DFT results

With DFT (LDA), we obtain for As substituting for Sn (2-fold site) in CaSn2O4 in Imma (25% As) (remark: doubtful) a calculated widest band gap in the vicinity of the Fermi level of 1.570 eV.
Calculations on a 2D slab of Pt2ZrS2Se4 in Cm (1-layer) with optB88-vdW yield a harmonic average of the effective mass of holes over crystal directions of 0.917 m_e.